We ran HSE06 on the (100) chalcopyrite CaGeN2 surface (top layer N, then half a layer of N and Ca2Ge2, from the bulk band edges) and found that its ionization energy is 5.4 eV.

When the (001) AgO6PtTe surface (No. 15) (top layer half a layer of Ag, then 3 O, from the bulk band edges) is calculated with HSE06, the ionization energy is 7.0 eV.

We ran HSE06 on the (021) GePtSe surface (No. 29) (top layer Se, then Pt, half a layer of Ge, Se, Pt, 2 Ge and Se, from the bulk band edges) and found that its ionization energy is 5.5 eV.

We ran HSE06 on the (100) dibarium trisilicate surface (No. 14) (top layer O, then Ba, from the bulk band edges) and found that its ionization energy is 7.2 eV.